Computed values

alpha-quartz SiO2 (space group P3221), As on Si's site next to Hf on Si's site
functional: DFT-HSE06
remark: As_Si–Hf_Si(-1) has rearranged away from the named sites; the host may rearrange around As_Si–Hf_Si(-1)
metastable E(0/-) - E_VBM: 3.50 eV
metastable E_CBM - E(0/-): 4.28 eV

wurtzite zinc monoxide (space group P6_3mc), substitutional tin on the zinc site paired with an interstitial hydrogen atom (Sn_Zn–H_i)
functional: DFT-r2SCAN
metastable E(2+/+) - E_VBM: 0.05 eV

ferroelectric orthorhombic hafnium(IV) oxide, substitutional magnesium on the hafnium site paired with substitutional strontium on the hafnium site (Mg_Hf–Sr_Hf)
functional: DFT-HSE06
remark: the host may rearrange around Mg_Hf–Sr_Hf(0)
metastable E(0/-) - E_VBM: 1.79 eV
metastable E_CBM - E(0/-): 4.29 eV

sphalerite zinc monoselenide, substitutional indium on the zinc site paired with a missing selenium atom (In_Zn–v_Se)
functional: DFT-HSE06
metastable E(0/-) - E_VBM: 1.93 eV
metastable E_CBM - E(0/-): 0.48 eV

wurtzite beryllium monoxide, substitutional boron on the beryllium site (B_Be)
functional: DFT-r2SCAN
metastable E(+/0) - E_VBM: 7.21 eV
metastable E(0/-) - E_VBM: 6.06 eV
metastable E(-/2-) - E_VBM: 7.96 eV
metastable E(2-/3-) - E_VBM: 7.30 eV

β-gallium sesquioxide (space group C2/m), missing gallium atom (v_Ga)
functional: PBE0
remark: v_Ga(+1) can rearrange into a lower defect; the host may rearrange around v_Ga(+1); v_Ga can rearrange into a lower defect
metastable E(+/0) - E_VBM: 2.08 eV

cubic Sc2O3 (space group Ia-3), N on O's site next to a vacancy of Sc
functional: DFT-HSE06
metastable E(4+/3+) - E_VBM: 1.64 eV
metastable E_CBM - E(4+/3+): 4.05 eV
metastable E(3+/2+) - E_VBM: 0.57 eV
metastable E_CBM - E(3+/2+): 5.12 eV
metastable E(0/-) - E_VBM: 3.28 eV
metastable E_CBM - E(0/-): 2.42 eV

zinc-blende gallium monoarsenide (space group F-43m), substitutional beryllium on the gallium site paired with a missing arsenic atom (Be_Ga–v_As)
functional: DFT-r2SCAN
metastable E(2+/+) - E_VBM: 0.25 eV
metastable E(+/0) - E_VBM: -0.09 eV
metastable E(0/-) - E_VBM: 0.88 eV